{"compound": "Li2SiS3", "space_group": "Cc", "method": "SevenNet-0 (machine-learned potential)", "volume per atom [Å³ per atom]": 20.1}
{"compound": "RuGe", "space_group": "Pm-3m", "method": "GGA-PBEsol", "volume per atom [Å³ per atom]": 13.5}
{"compound": "Ta4Nb2Mo3W3", "space_group": "R-3m", "system": "m/n superlattice, m = 2, n = 2", "method": "r²SCAN", "volume per atom [Å³ per atom]": 17.5}
{"compound": "AgCd5", "space_group": "P4/mmm", "method": "r²SCAN", "volume per atom [Å³ per atom]": 20.8}
{"compound": "CrB-type YGe", "method": "HSEsol+SOC", "volume per atom [Å³ per atom]": 22.0}
{"compound": "NiAs-type BaO", "space_group": "P63/mmc", "method": "WC", "volume per atom [Å³ per atom]": 20.0}
{"compound": "Sc3CuPt", "space_group": "P2/m", "system": "m/n superlattice, m = 1, n = 1", "method": "PET-MAD-S 1.6 (machine-learned potential)", "volume per atom [Å³ per atom]": 20.0}
{"compound": "NbVFe", "space_group": "Pmmn", "system": "m/n superlattice, m = 2, n = 2", "method": "LDA", "volume per atom [Å³ per atom]": 13.1}